PBEsol+DMFT run on LiZrMn2Se6 [P-3m1], neutral interstitial Zr (Zr_{i}), calculated in a cell of 30 atoms finished: largest screened d-shell local moment in the paramagnetic phase = 4.322 μB, largest equal-time local magnetic moment of any d shell = 4.384 μB
PBEsol+DMFT run on Mg3ZrCu8 [P3m1], Fe-for-Cu substitution (Fe_{Cu}) (site 1 of 4), 1 of 24 replaced finished: largest screened d-shell local moment in the paramagnetic phase = 2.348 μB, largest equal-time local magnetic moment of any d shell = 2.548 μB
PBEsol+DMFT run on Zr6MnSn2 [P-62m] finished: largest screened d-shell local moment in the paramagnetic phase = 0.441 μB, largest equal-time local magnetic moment of any d shell = 2.056 μB, ratio of the quasiparticle effective mass to the band mass = 1.090
PBEsol+DMFT run on RbCoBiCl6 [P312], (11-20) surface, film 6.7 angstroms in thickness finished: largest screened d-shell local moment in the paramagnetic phase = 2.884 μB, largest equal-time local magnetic moment of any d shell = 2.905 μB